formula  system  method  remark  core-level Hf 4f7/2 binding energy (from the vacuum level of the adsorbate-free surface, calibrated to one measured line) [eV]
bare, unpassivated (001) surface of the monoclinic polymorph of HfO<sub>2</sub>  surface Hf atom (bonded to 4 O, and to C of the adsorbate; 0.8 Å below the adsorbate-free surface's top heavy atom) beside reacted AlEt3 (split into C4H10Al (on Hf and O) and C2H5 (on Hf)), adsorbed at an areal density of 0.95/nm²  r²SCAN ΔSCF on r²SCAN+rVV10 geometries  its lab check passed, but had no case like this; the surface is metastable, as it has a lower form; its calibration, in a metal, may not carry over; other products may be lower; less sure for a transition metal in a compound  21.78